First-principles data

| formula | space group | case | method | heat of solution of P [eV] | heat of solution of P at saturation [eV] | change of volume by one atom of P [Å³] | excess of the heat at saturation over that from the element [eV] |
|---|---|---|---|---|---|---|---|
| Ni3GeSi5 | P3m1, #156 | dilute-limit P incorporation | r2SCAN | 0.09 | 0.39 | -1.6 | 0.31 |
| tungsten digermanide | I4/mmm, #139 | dilute-limit P incorporation | r2SCAN | -0.18 | 0.67 | -2.1 | 0.85 |